Calculated properties

Within r²SCAN, NiAl in Pm-3m (strained along the (100) plane normal, no lateral cell relaxation) (remark: run without spin, though a magnetic state lies lower at the highest stress; past the first instability in r2SCAN) is found to have a d(Ni–Ni) (most elongated Ni–Ni bond, tensile strain ε = 39%) of 3.976 angstrom, a d(Ni–Ni) (most elongated Ni–Ni bond, tensile strain ε = 42%) of 4.062 angstrom, a d(Ni–Ni) (most elongated Ni–Ni bond, tensile strain ε = 45%) of 4.148 angstrom, a d(Ni–Ni) (most elongated Ni–Ni bond, tensile strain ε = 48%) of 4.233 angstrom, a d(Ni–Ni) (most elongated Ni–Ni bond, tensile strain ε = 51%) of 4.319 angstrom and a d(Ni–Ni) (most elongated Ni–Ni bond, tensile strain ε = 54%) of 4.405 angstrom.